## BaSnV2O8 (P-3)
r2SCAN + SOC results
valence spin splitting: 0.00 meV
valence spin splitting coefficient α: 0.00 eV Å
conduction spin splitting: 0.00 meV
conduction spin splitting coefficient α: 0.00 eV Å

## K2TiSi6O15 (P21)
r2SCAN + SOC results
valence spin splitting: 0.00 meV
conduction spin splitting: 1 meV

## 2H-MoSe2 (P63/mmc)
r2SCAN + SOC results
valence spin splitting: 0.00 meV
valence spin splitting coefficient α: 0.00 eV Å
conduction spin splitting: 0.00 meV
conduction spin splitting coefficient α: 0.00 eV Å

## triclinic Sr₂Te₂S₅ (#2)
r2SCAN + SOC results
valence spin splitting: 0.00 meV
valence spin splitting coefficient α: 0.00 eV Å
conduction spin splitting: 0.00 meV
conduction spin splitting coefficient α: 0.00 eV Å

## Dion–Jacobson layered perovskite Nb₄Ca₂NaRbO₁₃
r2SCAN + SOC results
valence spin splitting: 0.00 meV
valence spin splitting coefficient α: 0.00 eV Å
conduction spin splitting: 0.00 meV
conduction spin splitting coefficient α: 0.00 eV Å

## hexagonal HgBaO₂ (#182)
r2SCAN + SOC results
valence spin splitting: 50 meV
valence spin splitting coefficient α: 0.58 eV Å
conduction spin splitting: 0.00 meV

## orthorhombic LaInO3 (Pnma)
r2SCAN + SOC results
valence spin splitting: 0.00 meV
valence spin splitting coefficient α: 0.00 eV Å
conduction spin splitting: 0.00 meV
conduction spin splitting coefficient α: 0.00 eV Å

## rhombohedral ordered K₀.₅Na₀.₅PbBr₃ (#146)
r2SCAN + SOC results
valence spin splitting: 12 meV
valence spin splitting coefficient α: 0.31 eV Å
conduction spin splitting: 160 meV
conduction spin splitting coefficient α: 1.1 eV Å

## monoclinic PaIn₂TlBr₈ (#10)
r2SCAN + SOC results
valence spin splitting: 0.00 meV
valence spin splitting coefficient α: 0.00 eV Å
conduction spin splitting: 0.00 meV
conduction spin splitting coefficient α: 0.00 eV Å

## C9H15NO7 (Cc)
r2SCAN + SOC results
valence spin splitting: 2 meV
conduction spin splitting: 0.00 meV

## orthorhombic Ca₃SbAs (#64)
r2SCAN + SOC results
valence spin splitting: 0.00 meV
valence spin splitting coefficient α: 0.00 eV Å
conduction spin splitting: 0.00 meV
conduction spin splitting coefficient α: 0.00 eV Å

## monoclinic GeSiON₂ (#4)
r2SCAN + SOC results
valence spin splitting: 3 meV
conduction spin splitting: 0.00 meV